{"formula": "LaAuGa6", "sg": "P4/mmm", "case": "-2% biaxial strain in the (100) plane", "xc": "PET-OMat-S (machine-learned potential)", "V/N [A^3/atom]": 20.1}
{"formula": "Zr₃C₂N", "sg": "I4/mmm, #139", "xc": "r2SCAN meta-GGA", "a-axis lattice constant [Å]": 3.303, "lattice constant c [Å]": 14.03, "crystal density [g/cm^3]": 6.766, "average nearest-neighbor distance ⟨d_NN⟩ [Å]": 2.325}
{"formula": "BaPbSe₂", "sg": "P4/mmm, #123", "xc": "WC", "theoretical E_g^dir [eV]": 1.074}
{"formula": "Sr₂Cd₄AlInSi₂", "sg": "C2, #5", "xc": "DFT-LDA", "DOS near E_F (about ±0.2 eV) [states/eV per atom]": 0.234}